DFT results

Calculations on the Zn-N pair (Zn on Cu's site and interstitial N) in cubic copper (Fm$\bar{3}$m, cubic) (108-site supercell, pair separation 4.02 Å, 1 common host neighbor, N coordinated by 6 Cu) with DFT-r2SCAN (remark: not checked against measurements) yield a binding energy (positive if they attract) of 0.006 eV. With r²SCAN+rVV10, we obtain for an F atom (bonded to Si of the surface; F-surface Si 1.57 Å) of reacted NF3 (split into FNO (with O from the slab, with no bond to the surface) and 2 × F (on Si)) on dried amorphous SiO2, with strained, exposed Si and 1.4 free OH per nm² (coverage 0.69 per nm²) (remark: one small patch, and a learned potential made the glass; the surface is metastable, as it has a lower form; other products may be lower) a height above the adsorbate-free surface's top heavy atom of 0.2 Å. Calculations on a MIM capacitor stack with an amorphous ZrO$_2$ dielectric and Pt(111) electrodes (interface ID: 1) with DFT-PBEsol (remark: one small model of the interface; the same calculation in HSE06 failed its lab check) yield an electron barrier from the Fermi level to the oxide's CBM of 2.12 eV. With transition-state theory on HSE06-D3(BJ)//r²SCAN+rVV10, we obtain for the reaction CH3(g) + H* → CH4(g) (abstraction by a radical) at a surface C atom on H-covered 4H-SiC(000-1) (0.98 nm² cell) (remark: r2SCAN+rVV10 missed its lab check on barriers) a log10 of the rate of crossing the barrier in s⁻¹ (from the gas at 1 Torr, per free site, 1100 °C) of 3.6, a log10 of the rate of crossing the barrier in s⁻¹ (from the gas at 1 Torr, per free site, 1350 °C) of 3.8 and a log10 of the rate of crossing the barrier in s⁻¹ (from the gas at 1 Torr, per free site, 1600 °C) of 4.0. With r²SCAN+rVV10, we obtain for an O atom (in CH4GaO; bonded to H and Ga, and to Ga of the surface) of the adsorbed product of the step O-GaMe2* + H2O → O-GaMe(OH)* + CH4 (earlier: GaMe3 binds at O-H and loses Me as CH4) on amorphous InGaZnO$_4$ bearing 6.9 OH groups per square nanometer (areal coverage of 0.86 per square nanometer) (remark: one small patch, and a learned potential made the glass; the surface is metastable, as it has a lower form; the product may have lower forms) a bond length O-H of 0.96 Å, a bond length O-Ga of 1.99 Å, a bond length O-Ga (to the surface) of 1.91 Å and a height above the adsorbate-free surface's top heavy atom of 0.6 Å. With r²SCAN with semicore states, we obtain for an O atom (bonded to 1 In, 1 Ga and 1 Zn at 1.82 to 2.17 Å) in amorphous In-Ga-Zn oxide (In:Ga:Zn = 1:3:6) (defect-free, quenched sample 1) (remark: such values missed their lab check; a learned potential made the glass) a quadrupole coupling C_Q of ¹⁷O of 4.87 MHz. Calculations on the reaction SiH3CH3(g) → SiH2CH3* + H* (dissociative adsorption; SiH2CH3 goes to the P atom and H to the Si atom) at the two atoms of one dimer (bare Si and bare P) on clean Si(001)-(2×1) surface (slab model with a 2.36 nm² lateral cell) with rev-vdW-DF2//r²SCAN+rVV10 (remark: not checked against measurements) yield an adsorption energy before reaction (negative if bound) of -0.31 eV and a reaction energy (from the separated reactants to the product) of -1.58 eV. With rev-vdW-DF2, we obtain for c-CH$_2$CH$_2$CH$_2$CHCH/Mo(111) (remark: this method missed its lab check on binding energies) a harmonic free energy of adsorption at 10 Pa (200 °C) of -0.39 eV, a harmonic free energy of adsorption at 10 Pa (300 °C) of -0.11 eV and a harmonic free energy of adsorption at 10 Pa (400 °C) of 0.17 eV.